DFT results

Pd2Ni2Zr2HfP4 (space group Pm, no. 6) by r2SCAN → Pd 4d orbital occupancy per atom 9.2, Pd 4d-band center vs. E_F (occupied states) -3.96 eV, P 3p orbital occupancy per atom 3.8, P 3p-band center vs. E_F (occupied states) -4.59 eV
Al13La4 (space group C2/m, no. 12) by r2SCAN → La 5d orbital occupancy per atom 2.4, La 5d-band center vs. E_F (occupied states) -1.84 eV, La 4f orbital occupancy per atom 0.1, La 4f-band center vs. E_F (occupied states) -1.35 eV, Al 3p orbital occupancy per atom 2.1, Al 3p-band center vs. E_F (occupied states) -3.11 eV
AgAu2Te4 (space group I41/a) by r2SCAN+rVV10 → Te 5p orbital occupancy per atom 4.3, Te 5p-band center vs. E_F (occupied states) -3.10 eV
AlGaFe2 (space group Pmmm, no. 47) by r2SCAN → Fe 3d orbital occupancy per atom 6.8, Fe 3d-band center vs. E_F (occupied states) -2.67 eV, Ga 4s orbital occupancy per atom 1.1, Ga 4s-band center vs. E_F (occupied states) -7.56 eV, Ga 4p orbital occupancy per atom 2.5, Ga 4p-band center vs. E_F (occupied states) -4.26 eV
AgTlB2Br8 (space group R-3, no. 148) by r2SCAN+rVV10 → Tl 6s orbital occupancy per atom 2.0, VBM-referenced center of mass of the occupied Tl 6s partial DOS -3.55 eV, Tl 6p orbital occupancy per atom 0.8, Ag 4d orbital occupancy per atom 9.9, VBM-referenced center of mass of the occupied Ag 4d partial DOS -2.02 eV, B 2p orbital occupancy per atom 2.2
BeCu2GeSe4 (space group I-42m, no. 121) by r2SCAN → Cu 3d orbital occupancy per atom 9.8, Cu 3d-band center vs. E_F (occupied states) -2.24 eV, Ge 4s orbital occupancy per atom 1.4, Ge 4s-band center vs. E_F (occupied states) -10.16 eV, Ge 4p orbital occupancy per atom 2.2, Se 4p orbital occupancy per atom 4.6
wolframite-type NbFeO4 by r2SCAN+U → Fe 3d orbital occupancy per atom 5.6, VBM-referenced center of mass of the occupied Fe 3d partial DOS -5.74 eV, Nb 4d orbital occupancy per atom 2.5, VBM-referenced center of mass of the occupied Nb 4d partial DOS -3.78 eV, O 2p orbital occupancy per atom 5.0, VBM-referenced center of mass of the occupied O 2p partial DOS -2.57 eV
Sn2Ca7GeN2 (space group Cmmm, no. 65) by r2SCAN → Sn 5s orbital occupancy per atom 1.6, Sn 5s-band center vs. E_F (occupied states) -7.65 eV, Sn 5p orbital occupancy per atom 3.6, Sn 5p-band center vs. E_F (occupied states) -2.40 eV, Ge 4s orbital occupancy per atom 1.7, Ge 4s-band center vs. E_F (occupied states) -7.61 eV
C26H32F2S2 (space group P-1) by r2SCAN+rVV10 → C 2p orbital occupancy per atom 2.9, VBM-referenced center of mass of the occupied C 2p partial DOS -5.26 eV, H 1s orbital occupancy per atom 0.7, VBM-referenced center of mass of the occupied H 1s partial DOS -5.65 eV, S 3p orbital occupancy per atom 3.8, VBM-referenced center of mass of the occupied S 3p partial DOS -3.77 eV
UNiPb2S5 (space group Cmc21, no. 36) by r2SCAN → Pb 6s orbital occupancy per atom 1.9, Pb 6s-band center vs. E_F (occupied states) -7.74 eV, Pb 6p orbital occupancy per atom 1.4, Ni 3d orbital occupancy per atom 8.5, Ni 3d-band center vs. E_F (occupied states) -2.56 eV, U 6d orbital occupancy per atom 2.5
Ga2Rh5Si (space group Pbam, no. 55) by r2SCAN → Rh 4d orbital occupancy per atom 8.3, Rh 4d-band center vs. E_F (occupied states) -2.76 eV, Ga 4s orbital occupancy per atom 1.1, Ga 4s-band center vs. E_F (occupied states) -7.49 eV, Ga 4p orbital occupancy per atom 2.0, Ga 4p-band center vs. E_F (occupied states) -4.14 eV
Ag2CuSbSe4 (space group I-42m) by r2SCAN+rVV10 → Sb 5p orbital occupancy per atom 2.6, Se 4p orbital occupancy per atom 4.7, Se 4p-band center vs. E_F (occupied states) -3.42 eV
Sc2Te3 (space group R-3m) by r2SCAN+rVV10 → Sc 3d orbital occupancy per atom 1.7, VBM-referenced center of mass of the occupied Sc 3d partial DOS -2.24 eV, Te 5s orbital occupancy per atom 1.8, VBM-referenced center of mass of the occupied Te 5s partial DOS -10.76 eV, Te 5p orbital occupancy per atom 4.6, VBM-referenced center of mass of the occupied Te 5p partial DOS -2.36 eV
C7H5N3O2 (space group P-1, no. 2) by r2SCAN+rVV10 → C 2p orbital occupancy per atom 2.7, VBM-referenced center of mass of the occupied C 2p partial DOS -5.16 eV, H 1s orbital occupancy per atom 0.6, VBM-referenced center of mass of the occupied H 1s partial DOS -6.24 eV, O 2p orbital occupancy per atom 4.6, VBM-referenced center of mass of the occupied O 2p partial DOS -4.52 eV
CaMg15In4 (space group P4/mmm) by r2SCAN → In 5s orbital occupancy per atom 1.7, In 5s-band center vs. E_F (occupied states) -5.59 eV, In 5p orbital occupancy per atom 3.6, In 5p-band center vs. E_F (occupied states) -2.46 eV
C10H22Cl4N2Pd (space group P21/c, no. 14) by r2SCAN+rVV10 → C 2p orbital occupancy per atom 3.0, VBM-referenced center of mass of the occupied C 2p partial DOS -5.15 eV, Cl 3p orbital occupancy per atom 5.5, VBM-referenced center of mass of the occupied Cl 3p partial DOS -2.07 eV
Pt3Ir2La8 (space group C2/m, no. 12) by r2SCAN → La 5d orbital occupancy per atom 2.0, La 5d-band center vs. E_F (occupied states) -2.32 eV, La 4f orbital occupancy per atom 0.2, La 4f-band center vs. E_F (occupied states) -2.50 eV, Ir 5d orbital occupancy per atom 8.0, Ir 5d-band center vs. E_F (occupied states) -2.78 eV
GaZnMo4C2 (space group P-6m2, no. 187) by r2SCAN → Mo 4d orbital occupancy per atom 5.2, Mo 4d-band center vs. E_F (occupied states) -3.41 eV, Zn 3d orbital occupancy per atom 9.9, Zn 3d-band center vs. E_F (occupied states) -7.06 eV, Ga 4s orbital occupancy per atom 1.1, Ga 4s-band center vs. E_F (occupied states) -7.02 eV
C6H8CuN10O2 (space group P21/c, no. 14) by r2SCAN+rVV10 → Cu 3d orbital occupancy per atom 9.2, VBM-referenced center of mass of the occupied Cu 3d partial DOS -2.14 eV, C 2p orbital occupancy per atom 2.4, VBM-referenced center of mass of the occupied C 2p partial DOS -5.85 eV, O 2p orbital occupancy per atom 4.7, VBM-referenced center of mass of the occupied O 2p partial DOS -4.38 eV
Al2ZnMg8 (space group Immm, no. 71) by r2SCAN → Zn 3d orbital occupancy per atom 10, Zn 3d-band center vs. E_F (occupied states) -7.59 eV, Al 3p orbital occupancy per atom 3.8, Al 3p-band center vs. E_F (occupied states) -2.53 eV
C3H4KN7O (space group P21, no. 4) by r2SCAN+rVV10 → N 2p orbital occupancy per atom 3.4, VBM-referenced center of mass of the occupied N 2p partial DOS -3.87 eV, H 1s orbital occupancy per atom 0.5, VBM-referenced center of mass of the occupied H 1s partial DOS -6.95 eV
CuCaN (space group Cmcm, no. 63) by r2SCAN → Cu 3d orbital occupancy per atom 9.6, VBM-referenced center of mass of the occupied Cu 3d partial DOS -3.08 eV, N 2p orbital occupancy per atom 4.7, VBM-referenced center of mass of the occupied N 2p partial DOS -3.03 eV
Al3Pt2Ca (space group C2/m, no. 12) by r2SCAN → Pt 5d orbital occupancy per atom 9.1, Pt 5d-band center vs. E_F (occupied states) -4.14 eV, Al 3p orbital occupancy per atom 2.2, Al 3p-band center vs. E_F (occupied states) -3.73 eV
AlRh2La2 (space group C2/c, no. 15) by r2SCAN → Al 3p orbital occupancy per atom 2.0, Al 3p-band center vs. E_F (occupied states) -2.44 eV